First-principles data

With r²SCAN, with the LDA for the positron, unrelaxed, we obtain for MgZrN₂ (magnesium zirconium nitride) (I4₁/amd) (vacancy: N) a positron lifetime with N missing of 139 ps.

With the study of doping limits (r²SCAN, against HSE06's band edges), we obtain for half-Heusler LiZnAs (F-43m) a n-type doping limit below the conduction-band bottom of 0.70 eV and a p-type doping limit above the valence-band top of -0.47 eV.

Calculations on CuInGeS₄ (I4̄) with HSE06 yield a calculated band gap of 1.95 eV.

Calculations on La2Cu7Al3 (P2/m) with r2SCAN yield an adsorption energy of O by r2SCAN of -2.595 eV.

With r2SCAN, we obtain for V₂AuC (vanadium gold carbide) (P6₃/mmc) a bulk modulus of 203 GPa.

With the study of a defect (r²SCAN, against HSE06's band edges), we obtain for interstitial Co in Ba2Y2O5 (C2/m) a defect's formation energy in mid-gap, under the growth that favours it of 2.11 eV and an interstitial's formation energy in mid-gap, from its element of 2.11 eV.

With r2SCAN, we obtain for Ho₂O₂Se (P3̄m1) a density of 8.67 g/cm³ and an energy above competing phases of -93 meV/atom.

With r²SCAN+rVV10, we obtain for intermetallic SrLaPd (Cmcm) a shear modulus of 12 GPa and a Young's modulus of 31 GPa.

With r²SCAN+rVV10, we obtain for the (310) face of PrVO₄ (praseodymium vanadium oxide) (I4₁/amd) a surface energy of 0.89 J/m².

Calculations on LuBi₂₄Ga₇O₄₈ (lutetium bismuth gallium oxide) (Cm) with r²SCANh yield a calculated band gap of 3.51 eV.

With the study of doping limits (r²SCAN+rVV10, against HSE06's band edges), we obtain for CuInGeSe₄ (I4̄) a n-type doping limit below the conduction-band bottom of 0.70 eV and a p-type doping limit above the valence-band top of 0.20 eV.

With r2SCAN, we obtain for Co3Ni4 (I4/mmm) a density of 9.24 g/cm³, an energy above competing phases of 19 meV/atom, a cohesive energy of 4.66 eV/atom and a states at Fermi level of 0.88 per eV per atom.

Calculations on Mg₄PdAl₃Cr₄S₁₆ (P2/m) with HSE06 yield a formation energy of -1.18 eV per atom.

Calculations on Ba₃PtO₄ (barium platinum oxide) (I4/mmm) with r²SCAN+rVV10 yield a bulk modulus of 96 GPa.

Calculations on the (221) surface of Fe4Ni3 (P-1) with RPBE yield an adsorption energy of H by RPBE of -0.54 eV, an adsorption energy of CH3 by RPBE of 0.61 eV and an adsorption energy of H less that of CH3 by RPBE of -1.15 eV.

With r²SCAN+rVV10, we obtain for GdSbBr₆ (C2) a formation energy of -1.37 eV per atom.

With r2SCAN, we obtain for the (100) surface of MgIr4B4 (P42/n) (remark: perhaps lowered by a distortion) a surface energy of 1.35 J/m².

Calculations on CrMoF₆ (chromium molybdenum fluoride) (R3̄) with r²SCAN+U yield a shear modulus of 31 GPa and a Young's modulus of 70 GPa.

Calculations on the (011) surface of Ba2VO4 (P21/c) (on: cation, u: V 4) with r²SCAN+U with 4 eV on V yield an adsorption energy of CO on a metal or metalloid ion of -0.25 eV.

With HSE06, we obtain for Bi₁₅Mg₃₂CrO₇₂ (bismuth magnesium chromium oxide) (P3) a calculated band gap of 2.12 eV.

Calculations on Rb2RuONBr5 (Pnma) with r²SCAN+rVV10 yield a calculated band gap of 1.93 eV.

With r2SCAN, we obtain for the (100) face of Mg₂CdZn₂S₅ (magnesium cadmium zinc sulfide) (I4̄m2) a surface energy of 0.57 J/m².

Calculations on NaCaRhH₆ (sodium calcium rhodium hydride) (F4̄3m) with r2SCAN yield a formation energy of -0.58 eV per atom.

With r2SCAN, we obtain for Ti₄C₃ (titanium carbide) (C2/m) a volume of 11.5 Å³ per atom.